Simulation summary

We ran CCSD(T)//ωB97X-D3(BJ) on the MoF4⁺ + OH + 2e⁻ channel in electron ionization of gas-phase MoF4(OH) (remark: not checked against measurements; some of this molecule's thresholds have a large triples correction) and found that its thermochemical threshold Eth(0 K) is 12.94 eV.
We ran CCSD(T)//ωB97X-D3(BJ) on the gas-phase ion-pair formation e⁻ + AlH3(py) → AlH3⁻ + pyridine⁺ + e⁻ (py: pyridine) (remark: not checked against measurements) and found that its thermochemical threshold Eth(0 K) is 10.09 eV.
We ran B2GP-PLYP-D3(BJ)//ωB97X-D3(BJ) on the gas-phase dissociative electron attachment e⁻ + MoO2(NEt2) → MoO(NEt2)⁻ + O (remark: not checked against measurements; spin-contaminated) and found that its thermochemical threshold Eth(0 K) is 6.16 eV.
We ran ωB97M-V//ωB97X-D3(BJ) on dissociative electron ionisation of isolated CoBr(CO)2 (products: CoBr(CO), CO⁺, 2 e⁻) (remark: not checked against measurements) and found that its thermochemical threshold Eth(0 K) is 15.06 eV.
When dissociative electron ionisation of isolated (CF3)2CHOH (products: CF3CHCF3, OH⁺, 2 e⁻) (parent molecule: hexafluoroisopropanol) is calculated with ωB97M-V//ωB97X-D3(BJ), the thermochemical threshold Eth(0 K) is 17.05 eV.
We ran r2SCAN-D4//ωB97X-D3(BJ) on the gas-phase dissociative electron attachment e⁻ + AlBr3(OMe2) → AlBr2(OMe2) + Br⁻ (remark: not checked against measurements) and found that its thermochemical threshold Eth(0 K) is 1.13 eV.
When the gas-phase reaction e + In(SH) → SH⁺ + In + 2e is calculated with CCSD(T)//ωB97X-D3(BJ) (remark: not checked against measurements), the thermochemical threshold Eth(0 K) is 13.53 eV.
When the gas-phase dissociative electron attachment e⁻ + Ge(O)Me → GeO + CH3⁻ is calculated with ωB97M-V//ωB97X-D3(BJ) (remark: not checked against measurements), the thermochemical threshold Eth(0 K) is 0.46 eV.
When e + YO → Y+ + O- + e (ion-pair production, gas phase) is calculated with PBE0-D3(BJ)//ωB97X-D3(BJ) (remark: not checked against measurements; a ground state's spin is unsure), the thermochemical threshold Eth(0 K) is 12.01 eV.
We ran r2SCAN-D4//ωB97X-D3(BJ) on the gas-phase dissociative ionization e⁻ + ZrCl3(NEtMe) → ZrCl2(NEtMe)⁺ (rearranged) + Cl + 2 e⁻ (remark: not checked against measurements) and found that its thermochemical threshold Eth(0 K) is 11.58 eV.
When O-atom loss on electron ionization of gaseous TaOI2 (products: TaI2⁺ + O + 2 e⁻) is calculated with CCSD(T)//ωB97X-D3(BJ) (remark: not checked against measurements), the thermochemical threshold Eth(0 K) is 15.57 eV.
When the gas-phase dissociative electron attachment e⁻ + GeCl3Br → GeCl3 + Br⁻ is calculated with r2SCAN-D4//ωB97X-D3(BJ) (remark: not checked against measurements), the thermochemical threshold Eth(0 K) is -0.20 eV.
When the gas-phase dissociative electron attachment e⁻ + AsHPh → AsH⁻ + Ph is calculated with PBE0-D3(BJ)//ωB97X-D3(BJ) (remark: not checked against measurements), the thermochemical threshold Eth(0 K) is 2.06 eV.
When the gas-phase dissociative electron attachment e⁻ + GeCl3(OiPr) → GeCl3⁻ + OiPr is calculated with r2SCAN-D4//ωB97X-D3(BJ) (remark: not checked against measurements), the thermochemical threshold Eth(0 K) is -0.26 eV.
When the gas-phase dissociative electron attachment e⁻ + Co(CO)(NO)(CNMe) → Co(CO)(NO) + CNMe⁻ (as loosely held pieces) (CNMe: methyl isocyanide) is calculated with r2SCAN-D4//ωB97X-D3(BJ) (remark: not checked against measurements), the thermochemical threshold Eth(0 K) is 2.08 eV.
We ran ωB97M-V//ωB97X-D3(BJ) on the gas-phase dissociative electron attachment e⁻ + SiMeCl3 → SiCl3 + CH3⁻ (remark: not checked against measurements) and found that its thermochemical threshold Eth(0 K) is 4.03 eV.
We ran PBE0-D3(BJ)//ωB97X-D3(BJ) on the gas-phase dissociative electron attachment e⁻ + AlH2(SMe) → AlH2 + SMe⁻ (remark: not checked against measurements) and found that its thermochemical threshold Eth(0 K) is 2.06 eV.
When the process CH3CHF2(g) + e⁻ → CH3CF2(g) + H⁺(g) + 2e⁻ (parent molecule: 1,1-difluoroethane) is calculated with PBE0-D3(BJ)//ωB97X-D3(BJ), the thermochemical threshold Eth(0 K) is 17.71 eV.
When I-atom loss on electron ionization of gaseous MnI3 (products: MnI2⁺ + I + 2 e⁻) is calculated with r2SCAN-D4//ωB97X-D3(BJ) (remark: not checked against measurements; includes a large, rough spin-orbit shift), the thermochemical threshold Eth(0 K) is 10.32 eV.
We ran r2SCAN-D4//ωB97X-D3(BJ) on the gas-phase ion-pair formation e⁻ + InCl2(OSiH3) → InCl(OSiH3)⁺ + Cl⁻ + e⁻ (remark: not checked against measurements) and found that its thermochemical threshold Eth(0 K) is 8.06 eV.
When dissociative electron capture by gaseous AsHF2 to give AsHF + F⁻ is calculated with r2SCAN-D4//ωB97X-D3(BJ) (remark: not checked against measurements), the thermochemical threshold Eth(0 K) is 1.30 eV.
When the gas-phase ion-pair formation e⁻ + NsBu2 → CH3CH2CH(CH3)NC(CH3)CH2CH3⁺ + H⁻ + e⁻ (parent molecule: di-sec-butylaminyl radical) is calculated with CCSD(T)//ωB97X-D3(BJ) (remark: not checked against measurements), the thermochemical threshold Eth(0 K) is 8.58 eV.
We ran ωB97M-V//ωB97X-D3(BJ) on the gas-phase dissociative ionization e⁻ + RuCpCl(CO)2 → RuCp(CO)2⁺ + Cl + 2 e⁻ (remark: not checked against measurements) and found that its thermochemical threshold Eth(0 K) is 10.15 eV.
We ran r2SCAN-D4//ωB97X-D3(BJ) on Br-atom loss on electron ionization of gaseous IrBr(CO) (products: Ir(CO)⁺ + Br + 2 e⁻) (remark: not checked against measurements) and found that its thermochemical threshold Eth(0 K) is 11.73 eV.
When the gas-phase dissociative electron attachment e⁻ + IrMe(CO)2 → Ir(CO)2 + CH3⁻ is calculated with ωB97M-V//ωB97X-D3(BJ) (remark: not checked against measurements), the thermochemical threshold Eth(0 K) is 2.19 eV.
We ran r2SCAN-D4//ωB97X-D3(BJ) on Br-atom loss on electron ionization of gaseous SiFBrI2 (products: SiFI2⁺ + Br + 2 e⁻) (remark: not checked against measurements) and found that its thermochemical threshold Eth(0 K) is 11.37 eV.
When the gas-phase dissociative ionization e⁻ + Ni(OMe)2 → Ni(OMe) + OCH3⁺ (rearranged) + 2 e⁻ is calculated with CCSD(T)//ωB97X-D3(BJ) (remark: not checked against measurements; spin-contaminated), the thermochemical threshold Eth(0 K) is 11.07 eV.
We ran r2SCAN-D4//ωB97X-D3(BJ) on the gas-phase ion-pair formation e⁻ + Cu(NH2)(acac) → Cu(acac)⁺ + NH2⁻ + e⁻ (acac: acetylacetonato) (remark: not checked against measurements) and found that its thermochemical threshold Eth(0 K) is 9.46 eV.
When the gas-phase dissociative electron attachment e⁻ + TiCpMe2 → TiMe2⁻ + Cp is calculated with PBE0-D3(BJ)//ωB97X-D3(BJ) (remark: not checked against measurements), the thermochemical threshold Eth(0 K) is 3.58 eV.
When dissociative electron capture by gaseous SiFBr to give SiBr⁻ and atomic fluorine is calculated with B2GP-PLYP-D3(BJ)//ωB97X-D3(BJ) (remark: not checked against measurements), the thermochemical threshold Eth(0 K) is 4.91 eV.
We ran B2GP-PLYP-D3(BJ)//ωB97X-D3(BJ) on the gas-phase dissociative electron attachment e⁻ + AlMe(NMe2)2 → AlMe(NMe2)⁻ + NMe2 (remark: not checked against measurements) and found that its thermochemical threshold Eth(0 K) is 3.01 eV.
When the process Ir(O)H(g) + e⁻ → IrO(g) + H⁺(g) + 2e⁻ is calculated with r2SCAN-D4//ωB97X-D3(BJ) (remark: not checked against measurements; a ground state's spin is unsure), the thermochemical threshold Eth(0 K) is 16.94 eV.